[vdW-DF-cx] tetragonal TiGa2 (space group #141): calculated energy band gap = 0.0 eV
[BEEF-vdW] cubic ZrRuFeSn (space group #216), (110) facet, film thickness 8.9 Å: calculated energy band gap = 0.0 eV
[r2SCAN] orthorhombic Pd8AuSn2 (space group #71), (001) facet, film thickness 12.0 Å: calculated energy band gap = 0.0 eV
[PBEsol] orthorhombic K2CuNbS4 (space group #70), (100) facet, film thickness 6.9 Å: calculated energy band gap = 0.0 eV
[r²SCAN+D3(BJ)-ATM+SOC] monoclinic Au3Ag2Zn2 (space group #12): calculated energy band gap = 0.0 eV
[HSE06] cubic FeSeS (space group #198), (001) facet, film thickness 13.8 Å: calculated energy band gap = 2.4 eV
[GW (G0W0 from PBEsol)] full-Heusler Ba2AuSb, (110) facet, film thickness 5.7 Å: calculated energy band gap = 1.3 eV
[HSE06] rhombohedral Li4SrBi2 (space group #166), (11-20) facet, film thickness 11.9 Å: calculated energy band gap = 1.1 eV